With PBE0-D3(BJ) on r²SCAN+rVV10 geometries, we obtain for the reaction Si-F + H2S → Si-SH + HF of one molecule with one Si-F bond in FSG (SiOF) with 7 at.% F (modeled as Si$_{36}$F$_8$O$_{68}$) (at one 1.58 Å bond picked for a low transition state and for a low product, with the attacked Si bonded to 1 F and 3 O, and the leaving F to 1 Si) (remark: the glass is a bond-switching model) a calculated E$_{LUMO}$ − E$_{HOMO}$ at Γ for the starting cell without the molecule of 8.45 eV, a calculated supercell band gap at Γ with the unreacted molecule nearby of 6.02 eV, a calculated band gap E$_g$ at Γ for the transition structure of 8.14 eV and a calculated E$_g$(Γ) of the product cell of 6.75 eV.
Calculations on Ga on Ti's site in TiB2 (P6/mmm) with optB86b-vdW on r²SCAN geometries (remark: not checked against measurements; may not be converged with the cell's size) yield a defect formation energy of dissolved Ga, chemical potentials fixed by bulk Ga and bulk Ti of 5.51 eV.
Calculations on Hf migration by the interstitial mechanism in monoclinic ZrO2 (P21/c) (path: the lowest for long-range travel along one line, charge +2) with r2SCAN meta-GGA (remark: a rival form or path lies close; energies and stresses disagree on it; not checked against measurements) yield a volume of migration, defined as +∂E$_m$/∂p of 5.7 Å3.
Calculations on CH$_3$CH$_2$I* → CH$_2$CH$_2$I* + H* on Ir(111) precovered with 11.6 F/nm² (in-plane cell area 1.03 nm²) with harmonic transition-state theory on optB88-vdW//rev-vdW-DF2 (remark: the same calculation in rev-vdW-DF2 missed its lab check on clean surfaces' barriers; any barrier to entering the layer is left out) yield a log10 of the reactive sticking coefficient at 300 °C, neglecting site blocking by the layer of 0.0.
With ωB97X-D3(BJ), we obtain for the product complex of the gas-phase abstraction Co(acac)2 + O → Co(CH3C(O)CHC(CH2)O)(acac) + OH (sextet; acac: acetylacetonate) a C–H separation for the bond that undergoes scission in the reaction of 5.71 angstrom, a Mayer bond order of the C–H bond broken in the reaction of 0.00, a r_O–H (bond formed during the reaction) of 0.97 angstrom and an oxygen-hydrogen bond order from Mayer analysis for the bond that the reaction forms of 0.96.
Calculations on a threefold-coordinated Si atom with one dangling bond and three O neighbours, near the interface between SiO$_2$ and Si$_{0.5}$Ge$_{0.5}$(001) strained to the Si lattice (3.6 Å into the amorphous SiO2 from interface 2, total charge 0, reaction: Si-H + NH3 → Si-NH2 + H2) with RPBE (remark: one path at one site in one model; the reactants have a lower arrangement; not checked against measurements) yield an E$_a$,fwd of 1.18 eV.
With r²SCAN-D4/SMD//B3LYP-D4, we obtain for the Si-O acid hydrolysis step in wet etching of Sn silicate with aqueous H$_3$O⁺ (cluster model SiF$_3$-OSn(OH)$_3$) (associative pathway, 3 additional explicit waters, etchant concentration 1 mol/L) (remark: this method missed its lab check; a structure keeps a stray imaginary mode; the metal has fewer neighbors than in many solids, so may react far more easily than its film; the metal may hold too few waters; forms with a further bridge, which can be much lower, were left out) an activation free energy at 25 °C (largest rise from the reactants or any earlier minimum) of 33.3 kJ/mol and a log10 of the reaction rate per bond in 1/s from the Eyring equation at 25 °C with 1 M etchant of 7.0.
Calculations on one impact of a neutral 25 eV Kr atom on a-SiO$_2$ with surface Si–CH$_3$ groups (4.1 nm⁻²) (incidence along the normal, b = 1.28 Å to H at height 1.7 Å above the top and b = 1.40 Å to C at height 0.8 Å above the top, aimed 0.1 Å from the highest Si atom, slab at 0 K) with r²SCAN molecular dynamics (remark: the total energy wasn't well conserved; one trajectory, not a mean; a learned potential made the glass) yield a residual kinetic energy of the retained atoms when the run ends at 374 fs of 8.77 eV, a potential energy change at the end of the simulation (374 fs) of 6.76 eV and an energy extracted by the damping forces emulating the rest of the solid over the whole 374 fs run of 9.23 eV.
With PBEsol on HSE06 geometries, we obtain for Ba on the Hf site complexed with Nb on the Hf site (Ba$_\text{Hf}$–Nb$_\text{Hf}$) in m-HfO$_2$ (charge 0, spin 1/2, about C1 symmetry, nucleus: O with 2 Hf at 2.00 to 2.06 Å, 1 O at 2.04 Å and 1 Ba at 2.45 Å, 2.04 Å from the atom with the most spin) (remark: this charge is never the stable one) an isotropic part of the ¹⁷O hyperfine tensor of -46.3 MHz, an axial component of the ¹⁷O hyperfine tensor, (A∥ − A$_{iso}$)/2 of -64.6 MHz, a ¹⁷O C$_Q$ of -5.46 MHz and a net unpaired spin inside the atomic Voronoi polyhedron of 0.396 electrons.
With LAK + Landauer transport, we obtain for Ag at the Σ5 (310)[001] symmetric tilt grain boundary in bcc Mo (substituting for Mo, 1.27 solute atoms per nm²) (remark: the same calculation in r2SCAN missed its lab check on pure metals' clean boundaries; may not be converged) a solute contribution to the specific grain boundary resistance of 0.2 fΩ m², an AR of 0.904 fΩ m², an electron reflection coefficient R (mean) of 51.6 % and a Landauer–Büttiker conductance per unit area of 0.5716 ×10¹⁵ S/m².
Calculations on Sr-Hf co-doped wurtzite AlN with 12.5% Sr and 12.5% Hf on the cation sites (σ = 0, single SQS configuration, Al$_{36}$Sr$_6$Hf$_6$N$_{48}$) with r²SCAN+rVV10 yield a mean Z*$_⊥$(N), perpendicular to c of -2.69 e and a mean BEC of N along c of -2.81 e.
Calculations on cation–anion co-doped tetragonal HfO$_2$ (P42/nmc) with Sc on 6.25% of cation sites and H on 3.12% of anion sites (σ = 0, single SQS configuration, Hf$_{30}$Sc$_2$O$_{62}$H$_2$) with r2SCAN meta-GGA (remark: the same calculation in r2SCAN+rVV10 missed its lab check) yield an energy relative to the polar orthorhombic Pca2_1 phase of 70.8 meV per formula unit.